Computed values

| compound | case | theory | remark | result |
|---|---|---|---|---|
| (CH3)2NNH2 adsorbed on Ru(0001) precovered with 1.9 (Cp) per nm² | 1.59 nm² cell | r2SCAN+rVV10//rev-vdW-DF2 | the same calculation in rev-vdW-DF2 missed its lab check on clean surfaces | surface binding energy of the adsorbate, E$_{b}$ (negative if bound) -1.53 eV |
| chd adsorbed on Rh(111) precovered with 6.0 Cl per nm² | 1.01 nm² cell, chd: 1,3-cyclohexadiene | RPBE//rev-vdW-DF2 | the same calculation in rev-vdW-DF2 missed its lab check on clean surfaces | surface binding energy of the adsorbate, E$_{b}$ (negative if bound) 0.89 eV; shift in adsorption energy vs. the clean surface (positive if weaker) 1.59 eV |